DFT results

* Sm(OH)2F [Pm]: vdW-DF-cx crystallographic density D_x 5.56 g/cm³, E_hull (compound itself excluded from the hull) -8 meV per atom
* EuBa₂AsO₆ [Fm3̄m, No. 225]: DFT (PBEsol) PBEsol energy gap between non-f states at the valency found in the Hubbard-I limit 3.6 eV
* Ti4Fe3Rh [Im-3m]: DFT (PBE) formation enthalpy -0.48 eV/atom
* PbAgTm [P6̄2m, No. 189]: DFT (r2SCAN) crystallographic density D_x 11.23 g/cm³, E_hull (compound itself excluded from the hull) 22 meV per atom, D(E_F) 0.12 per eV per atom
* WC-type VN: DFT (PBE) formation enthalpy -1.16 eV/atom; vs observed: VN (face centred cubic, Fm-3m): formation enthalpy -218 kJ/mol
* AlHgLaTe₄ [I222, No. 23]: DFT (r2SCAN) calculated band-gap energy 0.84 eV
* GaAgTe₂ [Pna2₁, No. 33]: DFT (r2SCAN) net spin moment 0.00 μ_B/atom
* YFe2O6 [P-31m]: r2SCAN+U formation enthalpy -1.93 eV/atom